Simulation summary

the reaction Ir(cyclo[C(CH2)CHCHCHCH])* → Ir* + cyclo[C(CH2)CHCHCHCH]* on Ir(100) / harmonic transition-state theory on rev-vdW-DF2 (remark: this method missed its lab check on barriers) / log10 of the backward rate constant in s⁻¹ (300 °C, per site at unit coverages): 0.5